Computed values

Compound & Case & Theory & Remark & ¹⁷O QCC (C_Q) [MHz] \\
\hline
amorphous In-Ga-Zn oxide (In:Ga:Zn = 4:1:1) & O atom (bonded to 3 In and 1 Ga; 3.53 Å from the defect) at interstitial H (charge -1; as a hydroxyl; nearest metals Zn at 2.4 Å, In at 2.7 Å, In at 3.1 Å, Ga at 3.1 Å and Ga at 3.2 Å) & HSE06 on r2SCAN geometries & such values missed their lab check; a learned potential made the glass; it may ionize in a larger cell; metals trap two of the electrons, and in HSE06 such forms are almost never as stable as charge +1; includes a lasting rearrangement of the glass & -2.57 \\
amorphous In-Ga-Zn oxide (In:Ga:Zn = 1:2:1) & O atom (bonded to 2 Ga and 1 Zn; 1.91 Å from the defect) at interstitial H (charge -1; as a hydroxyl; nearest metals Zn at 2.3 Å, Zn at 2.4 Å, Ga at 2.6 Å, Zn at 2.8 Å and Ga at 3.1 Å) & HSE06 on r2SCAN geometries & such values missed their lab check; a learned potential made the glass; metals trap two of the electrons, and in HSE06 such forms are almost never as stable as charge +1 & -4.14 \\